DFT results

tetragonal BeNaAgSiSe4 (I-4) (-0.8% axial strain in the [110] direction) was studied in DFT-r2SCAN, where its frequency of the lowest Γ-point optical mode (negative values denote imaginary frequencies) equals 41.01 1/cm, its relative permittivity ε_r (electronic contribution, averaged over directions) equals 5.885 and its long-wavelength index of refraction (isotropic average) equals 2.426.

Within DFT-r2SCAN, tetragonal Sr2Zn2BiSbF2 (P4mm) is found to have a frequency of the lowest Γ-point optical mode (negative values denote imaginary frequencies) of 35.58 1/cm.

Within GFN1-xTB (tight binding), trigonal SnGe5 (P3m1) is found to have a frequency of the lowest Γ-point optical mode (negative values denote imaginary frequencies) of 36.77 1/cm.

Within DFT-PBEsol, orthorhombic Mg4ZnS2Se3 (Imm2) (biaxial ε_∥ = -1.5%, (001) plane) is found to have a frequency of the lowest Γ-point optical mode (negative values denote imaginary frequencies) of 44.42 1/cm, a relative permittivity ε_r (electronic contribution, averaged over directions) of 4.926 and a long-wavelength index of refraction (isotropic average) of 2.220.